First-principles data

ZnSnAs2 (P-4m2), on the lattice of ZnSnP2 by DFT (PBE) (remark: doubtful: the gap is so narrow that the bands may be crossed or inverted) => calculated band gap 0.10 eV [experiment: unstrained ZnSnAs2 (high-temperature): band gap = 0.7 eV (298 K, approximate)]
FePtAuNi intermetallic (Pmmm, no. 47), with the lattice vectors of FePtPdNi by DFT (PBE) => magnetic moment 1.04 μB/atom
GeSc2S2Te2 (I-4m2, no. 119) by r2SCAN meta-GGA => calculated band gap 0.26 eV
sodium copper oxide NaCuO (I4/mmm, no. 139), biaxial ε_∥ = +2%, (001) plane by PBE0 => calculated smallest direct gap 3.521 eV